DFT results

With r2SCAN, we obtain for Ag1 Cd2 Ga1 Te4 (I-42m) a powder d of 86.2 pm/V, a largest d with pump and harmonic polarised alike of 118 pm/V and a Miller ratio of 0.204 pm/V.
With r2SCAN, we obtain for Ba4Bi2O (I4mm) a powder d of 26.5 pm/V, a largest d with pump and harmonic polarised alike of 49.0 pm/V and a Miller ratio of 0.055 pm/V.
With r2SCAN, we obtain for NaGaCl4 (P212121) a powder d of 0.14 pm/V, a largest d with pump and harmonic polarised alike of 0.20 pm/V and a Miller ratio of 0.030 pm/V.
Calculations on ordered Ge$_{0.1875}$Si$_{0.8125}$ (P1) with r2SCAN yield a powder d of 0.40 pm/V, a largest d with pump and harmonic polarised alike of 0.58 pm/V and a Miller ratio of 0.000 pm/V.